We ran r²SCANh on 7M weberite Ca2Ta2O7 and found that its theoretical E_gap is 4.70 eV.